r2SCAN predicts that calcium difluoride (Fm-3m, No. 225) (optimized from an Immm cell) has a total energy relative to the CaF₂-type structure of 0.01 meV/atom, a ν (Hill average) of 0.288, a polycrystalline longitudinal sound velocity of 6.862 km/s, a polycrystalline transverse sound velocity of 3.746 km/s and a θD^el of 522.4 K. In the lab, it shows a Poisson's ratio of 0.29 (fluorite), a longitudinal speed of sound of 6.667 km/s (fluorite, 298 K, Hill average of single-crystal constants, pulse ultrasonic), a transverse speed of sound of 3.62 km/s (fluorite, isotropic polycrystalline average) and a Debye temperature of 470 K (calorimetric, Debye fit near T = 0.3 theta).